Calculated properties

Task: estimate the r²SCAN result for rhombohedral Y₆IrO₁₂ [R3̄].
Answer: Λ at κ_cum/κ_L = 0.5 (r2SCAN phonon BTE, 300 K) 45.8 nm and r2SCAN BTE 4ph share of heat-carrying phonon scattering at T = 300 K 7.3 %

Task: estimate the r2SCAN0 result for BaPbO3 [Imma].
Answer: electronic dielectric constant 5.06, lowest optical phonon frequency at Γ 51 cm⁻¹ and highest Γ-point phonon frequency including LO–TO splitting 695 cm⁻¹

Q: What does r²SCAN give for Li4ScPd3 [Immm]?
A: The incompressibility is 56 GPa.

Q: What does r2SCAN+DMFT at 600 K with no U on the anions give for rhombohedral HfTiCN [R3m]?
A: The ∫σ_DMFT(ω)dω/∫σ_band(ω)dω for ħω below 0.5 eV is 99 %, the light transmittance τ_v (metal film, thickness 10 nm, DMFT) is 60 %, the solar absorptance α_s of a planar surface (DMFT) is 45.9 %, the α(5000 nm) from DMFT is 59.9 per μm, the DMFT reflectance at 5000 nm is 97 % and the theoretical paramagnetic-state gap in the dynamical mean-field theory calculation of optical properties is 0.0 eV.

Q: What does HSE give for C4H7AsO2S2 [Fdd2]?
A: The theoretical smallest direct gap is 4.38 eV and the theoretical E_g (with SOC) is 4.35 eV.

Task: estimate the Meep, on r2SCAN result for monoclinic NdRh₃H₆ [Cm].
Answer: WGP extinction ratio at 365 nm 16.9 dB and wire-grid transmittance T at λ = 365 nm 70 %

Task: estimate the r2SCAN+rVV10 result for orthorhombic Sr₅Sn₂P₆ [Pbam].
Answer: density 4.11 g/cm^3, signed distance to the hull of all other phases (positive above) -5 meV/atom and cohesive energy (E_coh) 3.96 eV atom⁻¹

Task: estimate the r²SCAN result for monoclinic Cd₂MnS₃ [Cm].
Answer: formation enthalpy -0.90 eV atom⁻¹

Task: estimate the r²SCAN result for monoclinic Gd₅C₂Cl₉ [P2₁/c].
Answer: formation enthalpy -2.15 eV atom⁻¹

Q: What does HSEsol give for tetragonal AgZn₂InTe₄ [I4̄]?
A: The theoretical smallest direct gap is 1.31 eV, the density is 5.93 g/cm^3 and the signed distance to the hull of all other phases (positive above) is 7 meV/atom.

Q: What does r2SCAN with independent particles and HSE06's gap, where absorption reaches 1 per μm give for monoclinic gadolinium molybdate?
A: The absorption onset (α = 1 μm⁻¹) is 4.83 eV.

Task: estimate the r²SCAN result for hexagonal YHf₂N₃ [P6₃/mmc].
Answer: density 10.70 g/cm^3, signed distance to the hull of all other phases (positive above) 121 meV/atom, cohesive energy (E_coh) 7.04 eV atom⁻¹ and density of states at the Fermi level 0.24 per eV per atom